Calculations on a hydrogen–oxygen defect pair (Hᵢ–Oᵢ) in hexagonal La₂O₃ [P-3m1, No. 164] (charge -1, at a 6-fold site of O, C2h symmetry) with PBEsol at r2SCAN's lattice (remark: the structure may be metastable in r2SCAN) yield an average distance between the defect H and its 2 neighbouring O atoms in a supercell of 70 lattice sites sampled at a single k-point of 1.172 Å, a r(H···O) (defect H to nearest acceptor it faces, 70-site cell, 1×1×1 k-mesh) of 1.172 Å and a shortest O–H bond length at the defect (70-site supercell, single k-point) of 1.171 Å.